DFT results

LiBe [No. 227]; r²SCAN; density 1.19 g cm⁻³; formation energy with respect to competing phases 241 meV per atom; cohesive energy (E_coh) 2.45 eV per atom; DOS(E_F) 0.31 per eV per atom
orthorhombic lithium superoxide; r²SCAN; density 2.41 g cm⁻³; formation energy with respect to competing phases 40 meV per atom; cohesive energy (E_coh) 3.41 eV per atom